First-principles data

formula  space group  case  theory  remark  ΔEf [eV per atom]  measured
Mg3S2Se  R3  -  PBEsol  -  -1.3  -
trigonal In₂GaAs₃  P3m1, #156  ordered, space group P3m1, 33% unlike pairs  PET-OMat-S (machine-learned potential)  -  -0.2  -
monoclinic LuScSi₂O₇  C2, #5  -  RPBE  doubtful: it includes the strain energy of another functional's geometry  -2.9  -
orthorhombic ordered Hf₀.₇₅Zr₀.₂₅O₂  Pmm2, #25  -  PBE  -  -3.5  -
Hf5VC4  P-3m1  -  PBE  doubtful: it includes the strain energy of another functional's geometry  -0.6  -
trigonal CuZnO₂  P3m1, #156  -  MACE-MPA-0 (machine-learned potential)  -  -1.0  -
hexagonal HgI  P6₃mc, #186  -  r2SCAN+D3(BJ)  -  -0.2  Hg2I2 (I4/mmm): formation enthalpy -121.3 kJ/mol (298 K)
orthorhombic Ti₂Pd₃  Cmcm, #63  -  r²SCAN  -  -0.6  -
orthorhombic ordered W₀.₅Mo₀.₅S₂  Pmma, #51  -  r2SCAN+rVV10  doubtful: it includes the strain energy of another functional's geometry  -1.0  -
rhombohedral Ga₂AlBN₄  R3m, #160  -  PET-OMat-S (machine-learned potential)  -  -0.7  -
cubic Nb₄C₃N  Pm3̄m, #221  -  PET-MAD-S 1.6 (machine-learned potential)  -  -0.8  -
cubic Gd₂Hf₂O₇  Fd3̄m, #227  -  PBE+U  -  -4.0  -
Ge4SSeTe2  Pm  -  SCAN  doubtful: it includes the strain energy of another functional's geometry  -0.1  -
AlInGa2Sb4  P222  -  LDA  doubtful: it includes the strain energy of another functional's geometry  0.0  -
Sb2AlAs3  P3m1  -  r²SCAN  doubtful: it relaxed to a cell whose proportions differ from the given one's by over 8%  -0.1  -
Cd2Br3I  P-6m2  -  LDA  -  -0.8  -